Computed values

Formula & Symmetry & Functional & V/N [Å³ per atom] \\
\hline
Ti4RuCu & P4/mmm, #123 & DFT (LDA) & 14.4 \\